DFT (LDA) predicts that a neutral lithium vacancy (site 1 of 6) in monoclinic Li3TaO4 (P2/c) (48-atom cell) has a net spin magnetization integrated over the cell of 1.003 μB and a highest spin moment of any atom of 0.403 μB. DFT-PBEsol gives lanthanum-site hafnium (12-fold site) in monoclinic La2Sn5 (P2/m) (1 in 8) a lattice parameter along the a axis of 4.614 Å, a lattice parameter b of 4.661 Å, a unit-cell parameter c of 17.50 Å, an average distance from the dopant site to its 12 nearest neighbors of 3.231 Å and a volume change per atom of -1.519 %.